compound; symmetry; system; theory; electron affinity χ [eV]
K₂AuBi(110) surface; Cmcm; outermost layer K, subsurface Bi, from the bulk band edges; HSE06; 1.58
CoSc₇Cl₁₂(314̄2) surface; R3̄; outermost layer Sc, subsurface CoSc₅Cl₁₂, from the bulk band edges; r²SCAN; 3.40
MgZnSe2; P3m1; (10-10) surface, ending in ZnSe over MgSe, from the bulk band edges; r²SCAN+rVV10; 4.31
hexagonal delafossite CuScO₂(101̄0) surface; -; outermost layer CuO₂, subsurface 2 Sc, from the bulk band edges; r²SCAN; 2.50
Ba2TiGe2O8; P4bm; (110) surface, ending in Ba over 2 O, from the bulk band edges; r²SCAN; 1.06
CsSH(211) surface; I4/m; outermost layer H, subsurface Cs₂S₂, from the bulk band edges; r²SCAN+rVV10; 0.84
Rb₂Mo₃O₉(SeO₃); P6₃; (101̄0) surface, outermost layer half a plane of O, subsurface half a plane of O and O, from the bulk band edges; HSE06; 4.27
Ag₂HgSiSe₄(001) surface; I4̄2m; outermost layer half a plane of Ag, subsurface 2 Se, from the bulk band edges; HSE06; 4.47
AgCuIn2S4; I-42m; (103) surface, ending in half a plane of Ag over S, from the bulk band edges; r²SCAN; 5.01
CdAs2; I4122; (211) surface, ending in half a plane of Cd over As, from the bulk band edges; HSE06; 4.04
Mg₆HfS₈(210) surface; Fm3̄m; outermost layer Mg₄S₄, subsurface Mg₂HfS₄, from the bulk band edges; r²SCAN; 3.08
Ta₉VO₂₅(100) surface; I4̄; outermost layer O, subsurface Ta (out of TaO), O (out of TaO₂), half a plane of O, TaO (out of TaO₂), O (out of TaO) and O, from the bulk band edges; r²SCAN; 3.05